Calculated properties

We ran r2SCAN+SOC on ordered Y3Zn1.5Hg0.5In in I4mm and found that its density of states within about 0.4 eV of the Fermi level is 0.654 states/eV per atom and its energy of mixing from Y3Zn2In and Y3Hg2In in the P4/mmm structure is 3.510 meV/atom.
We ran DFT-PBEsol on La6Al3Ga2Ge in C2 and found that its density of states within about 0.4 eV of the Fermi level is 1.031 states/eV per atom and its highest zone-centre vibration of the computed cell is 284.3 cm⁻¹.
When Pd3Ag in C2/m is calculated with LDA (VWN), the density of states within about 0.4 eV of the Fermi level is 1.346 states/eV per atom.
We ran DFT (LDA) on Ca3Pd6Sn2Pb in C2/m and found that its density of states within about 0.4 eV of the Fermi level is 0.474 states/eV per atom.
We ran DFT (LDA) on Sc6P3TeSe2 in C2/m and found that its density of states within about 0.4 eV of the Fermi level is 0.424 states/eV per atom.
We ran HSE12 on LaPt2ZnAg in F222 and found that its density of states within about 0.4 eV of the Fermi level is 0.321 states/eV per atom and its highest zone-centre vibration of the computed cell is 177.4 cm⁻¹.
When La2Pt2Zn in C2/m is calculated with AM05, the density of states within about 0.4 eV of the Fermi level is 0.684 states/eV per atom.
When ordered Sn0.4Si0.2Ge0.4 in Imm2 is calculated with r2SCAN+rVV10, the density of states within about 0.4 eV of the Fermi level is 0.071 states/eV per atom and the energy of mixing from Sn2Si3 and Sn2Ge3 in the Imm2 structure is 0.738 meV/atom.
When Ga2Al4N5P in P3m1 (under biaxial strain of +1.5% in the (11-20) plane) is calculated with r2SCAN+rVV10, the density of states within about 0.4 eV of the Fermi level is 0.049 states/eV per atom, the energy relative to the unstrained cell is 5.928 meV/atom and the mean in-plane stress, positive in tension is 5.249 GPa.
We ran r2SCAN+rVV10 on MgScCo4 in F-43m and found that its density of states within about 0.4 eV of the Fermi level is 0.861 states/eV per atom, its spin polarisation near the Fermi level is -56.56 % and its largest spin moment on one atom is 1.726 μB.
When PdPtSb2 in P-3m1 is calculated with HISS, the density of states within about 0.4 eV of the Fermi level is 0.331 states/eV per atom.
We ran DFT-PBEsol on TiPdZn2 in Imm2 and found that its density of states within about 0.4 eV of the Fermi level is 0.482 states/eV per atom.
We ran DFT-r2SCAN on Y2BC3 in Imm2 and found that its density of states within about 0.4 eV of the Fermi level is 0.242 states/eV per atom and its highest zone-centre vibration of the computed cell is 862.0 cm⁻¹.
When 1T-ZrTe2 in P-3m1 is calculated with r2SCAN+rVV10, the density of states within about 0.4 eV of the Fermi level is 0.247 states/eV per atom.
We ran r2SCAN+rVV10 on Sc4Ir in P-1 and found that its density of states within about 0.4 eV of the Fermi level is 1.006 states/eV per atom.
When Sn5GeSi3C3 in Cm is calculated with r2SCAN+SOC, the density of states within about 0.4 eV of the Fermi level is 0.088 states/eV per atom.